First-principles data

* hydroxylated wurtzite ZnO(0001) (5.6 bridging OH/nm²), surface O atom (bonded to H and Zn, and to Zn of the adsorbate; 0.7 Å above the adsorbate-free surface's top heavy atom) beside the adsorbed product of the step O-ZnEt* + OH → O-Zn(OH)* + Et (earlier: ZnEt2 binds at O-H and loses Et as C2H6), 0.92 nm⁻² coverage: r²SCAN ΔSCF on r²SCAN+rVV10 geometries (remark: its lab check passed, but had no case like this; the slab has an unscreened polarization field; the slab's own field lowers the top's lines by roughly 0.2 eV against the substrate's; the product may have lower forms) O 1s core ionization energy (relative to the vacuum level of the surface with no adsorbate, calibrated using one experimental peak) 535.21 eV, ΔBE(O 1s) vs. the substrate peak 1.93 eV, initial-state contribution to the O 1s core-level shift relative to the substrate peak 0.76 eV